Relaxed structures from a DFT study of these cases:
- solid Rh(C12H21Si)(C5H11Si)2 (C12H21Si has SMILES Cc1c(C)c([Si](C)(C)C)[c-](C)c1C, C5H11Si has SMILES [CH-]=C[Si](C)(C)C); molecular crystal
- gaseous Rh(C12H21Si)(C5H11Si)2 (C12H21Si has SMILES Cc1c(C)c([Si](C)(C)C)[c-](C)c1C, C5H11Si has SMILES [CH-]=C[Si](C)(C)C)

They can include metastable forms, forms that only their symmetry keeps from distorting, and reference structures, such as a clean host or a free molecule. Many lattices were held, and may come from another functional.

The crystal (Rh(C12H21Si)(C5H11Si)2, net moment 8 μB), relaxed in rev-vdW-DF2 with the lattice free:
{"group": "P2_12_12_1", "cell": {"a": 9.871, "b": 12.704, "c": 20.362}, "sites": [["C", "4a", 0.018, 0.7742, 0.2353], ["C", "4a", 0.0275, 0.2945, 0.3283], ["C", "4a", 0.0296, 0.7483, 0.0291], ["C", "4a", 0.0394, 0.0078, 0.2314], ["C", "4a", 0.0399, 0.4708, 0.4324], ["C", "4a", 0.0452, 0.6933, 0.5654], ["C", "4a", 0.0462, 0.9914, 0.2994], ["C", "4a", 0.1325, 0.6473, 0.8637], ["C", "4a", 0.1523, 0.8127, 0.3941], ["C", "4a", 0.1655, 0.1027, 0.7826], ["C", "4a", 0.1718, 0.8016, 0.747], ["C", "4a", 0.1758, 0.6141, 0.7966], ["C", "4a", 0.1766, 0.4114, 0.8138], ["C", "4a", 0.1834, 0.4147, 0.0395], ["C", "4a", 0.1903, 0.5093, 0.7736], ["C", "4a", 0.1917, 0.6851, 0.741], ["C", "4a", 0.1936, 0.1886, 0.0934], ["C", "4a", 0.2148, 0.6245, 0.6826], ["C", "4a", 0.2194, 0.5146, 0.7043], ["C", "4a", 0.2269, 0.4186, 0.6617], ["C", "4a", 0.2399, 0.9657, 0.9031], ["C", "4a", 0.2425, 0.8742, 0.102], ["H", "4a", 0.0014, 0.0012, 0.021], ["H", "4a", 0.0078, 0.7009, 0.2638], ["H", "4a", 0.0094, 0.2541, 0.9063], ["H", "4a", 0.0122, 0.1193, 0.9304], ["H", "4a", 0.0149, 0.5434, 0.1689], ["H", "4a", 0.0243, 0.6697, 0.8631], ["H", "4a", 0.0379, 0.5343, 0.3957], ["H", "4a", 0.0455, 0.7172, 0.5134], ["H", "4a", 0.0704, 0.3837, 0.8148], ["H", "4a", 0.073, 0.777, 0.9824], ["H", "4a", 0.076, 0.1348, 0.8081], ["H", "4a", 0.0783, 0.8189, 0.7748], ["H", "4a", 0.0788, 0.6726, 0.0408], ["H", "4a", 0.079, 0.2327, 0.4795], ["H", "4a", 0.0832, 0.8347, 0.4343], ["H", "4a", 0.0863, 0.4418, 0.06], ["H", "4a", 0.1037, 0.7502, 0.3652], ["H", "4a", 0.1107, 0.2414, 0.3449], ["H", "4a", 0.1117, 0.1798, 0.1297], ["H", "4a", 0.1222, 0.9998, 0.196], ["H", "4a", 0.1243, 0.3978, 0.6438], ["H", "4a", 0.1321, 0.0331, 0.7546], ["H", "4a", 0.1437, 0.5835, 0.8998], ["H", "4a", 0.1466, 0.4494, 0.4409], ["H", "4a", 0.1498, 0.1758, 0.0442], ["H", "4a", 0.1619, 0.3731, 0.993], ["H", "4a", 0.1633, 0.8397, 0.6988], ["H", "4a", 0.1714, 0.0009, 0.9397], ["H", "4a", 0.1743, 0.0694, 0.4301], ["H", "4a", 0.1848, 0.9013, 0.8785], ["H", "4a", 0.1896, 0.716, 0.8817], ["H", "4a", 0.2017, 0.1622, 0.7473], ["H", "4a", 0.2047, 0.2004, 0.6126], ["H", "4a", 0.2087, 0.4245, 0.8649], ["H", "4a", 0.209, 0.5698, 0.1183], ["H", "4a", 0.2196, 0.0963, 0.5545], ["H", "4a", 0.2282, 0.069, 0.6402], ["H", "4a", 0.2325, 0.8751, 0.6016], ["H", "4a", 0.2334, 0.6496, 0.189], ["H", "4a", 0.2386, 0.3468, 0.794], ["H", "4a", 0.2436, 0.1599, 0.2731], ["H", "4a", 0.2451, 0.7803, 0.4166], ["H", "4a", 0.2451, 0.4841, 0.0274], ["Rh", "4a", 0.1098, 0.4003, 0.2532], ["Si", "4a", 0.0543, 0.8504, 0.0956], ["Si", "4a", 0.1968, 0.9313, 0.3429], ["Si", "4a", 0.2239, 0.6776, 0.5966]]}

A free molecule (22 C, 43 H, 1 Rh and 3 Si atoms, net moment 2 μB), relaxed in rev-vdW-DF2:
69
pbc="F F F"
H 1.02 -0.746 2.565
H -0.811 -2.19 0.723
H 3.754 1.94 0.304
H 2.508 2.785 1.237
H 3.209 3.556 -0.205
H 3.694 0.837 -2.883
H 3.179 -0.742 -2.258
H 4.033 0.396 -1.194
H 0.412 3.572 1.133
H -1.187 3.391 0.375
H 0.043 4.426 -0.377
H -0.132 -1.158 -3.028
H 1.442 -0.687 -3.712
H -0.025 0.186 -4.186
H -3.795 0.087 0.676
H -4.302 -1.259 1.721
H -3.014 -1.498 0.509
H -1.296 -2.622 2.949
H -2.591 -2.194 4.089
H -0.947 -1.555 4.33
H -2.292 1.286 4.492
H -3.891 0.579 4.148
H -3.257 1.889 3.125
H 1.172 -2.905 2.997
H 2.26 -4.295 2.787
H 0.686 -4.264 1.959
H 2.331 -4.917 -0.634
H 3.87 -4.781 0.253
H 3.588 -3.791 -1.197
H 4.344 -1.354 0.463
H 3.369 -0.814 1.851
H 4.454 -2.229 2.007
H -2.443 -0.419 -3.548
H -3.877 0.024 -2.598
H -2.472 -0.733 -1.794
H -3.089 2.132 0.03
H -2.984 3.639 -0.921
H -4.232 2.434 -1.297
H -1.727 3.733 -3.645
H -3.132 2.799 -4.216
H -1.483 2.26 -4.61
H -0.8 1.645 1.729
H 1.481 -1.86 -1.358
C 0.683 0.121 1.987
C -0.234 -1.739 -0.093
C 2.874 2.593 0.218
C 3.285 0.321 -1.995
C -0.114 3.479 0.171
C 0.484 -0.299 -3.337
C -3.43 -0.787 1.237
C -1.702 -1.806 3.566
C -2.976 0.981 3.684
C 1.541 -3.641 2.267
C 3.106 -4.209 -0.299
C 3.761 -1.702 1.33
C -2.776 -0.02 -2.578
C -3.183 2.558 -0.98
C -2.106 2.714 -3.823
C 1.813 1.971 -0.633
C 1.985 0.938 -1.591
C 0.416 2.332 -0.631
C 0.693 0.676 -2.213
C -0.634 0.561 1.843
C 1.132 -1.921 -0.313
C -0.287 1.57 -1.657
Si -2.17 -0.292 2.548
Si 2.368 -2.844 0.776
Si -2.072 1.692 -2.235
Rh 0.474 0.171 -0.037

A free molecule (22 C, 43 H, 1 Rh and 3 Si atoms, net moment 2 μB), relaxed in rev-vdW-DF2:
69
pbc="F F F"
H -0.409 -0.351 2.363
H 2.211 0.675 1.857
H 1.198 3.403 -1.985
H 2.04 2.63 -3.339
H 2.632 2.398 -1.675
H 2.912 -0.409 -3.757
H 2.944 -1.499 -2.354
H 3.46 0.189 -2.174
H -0.866 3.322 -1.518
H -2.296 2.315 -1.228
H -1.827 2.741 -2.889
H -0.571 -2.945 -1.934
H 1.194 -2.841 -2.126
H 0.13 -2.612 -3.529
H 3.624 -2.474 -0.137
H 4.52 -2.351 1.395
H 3.749 -0.901 0.683
H 2.33 -0.615 3.594
H 2.968 -2.195 4.101
H 1.213 -1.902 4.101
H 0.935 -4.518 2.44
H 2.704 -4.72 2.373
H 1.755 -4.676 0.869
H 0.079 0.807 4.107
H -0.317 2.366 4.861
H 1.301 2.095 4.175
H -0.796 4.917 3.267
H -0.499 4.952 1.514
H 0.866 4.779 2.642
H -2.549 2.728 1.197
H -2.332 1.124 1.938
H -2.801 2.526 2.947
H -3.967 -2.436 -0.466
H -2.469 -1.855 0.322
H -2.402 -3.14 -0.912
H -3.888 0.887 -0.5
H -4.123 1.266 -2.231
H -5.043 -0.049 -1.471
H -3.153 -0.762 -4.404
H -4.2 -1.98 -3.634
H -2.484 -2.34 -3.932
H 0.192 -2.407 0.104
H 0.694 2.78 0.127
C -0.385 -0.773 1.353
C 1.765 1.128 0.964
C 1.723 2.488 -2.292
C 2.73 -0.468 -2.668
C -1.439 2.462 -1.893
C 0.236 -2.408 -2.449
C 3.635 -1.983 0.85
C 2.148 -1.7 3.554
C 1.843 -4.242 1.879
C 0.228 1.894 4.028
C -0.18 4.486 2.461
C -2.181 2.203 2.095
C -2.902 -2.201 -0.632
C -4.06 0.45 -1.496
C -3.186 -1.547 -3.632
C 0.863 1.27 -2.167
C 1.328 -0.067 -2.338
C -0.585 1.234 -1.987
C 0.187 -0.931 -2.206
C 0.54 -1.706 0.881
C 0.699 2.032 0.939
C -1.02 -0.132 -2.028
Si 2.052 -2.368 1.796
Si -0.365 2.609 2.389
Si -2.764 -0.845 -1.931
Rh 0.434 0.194 -0.249
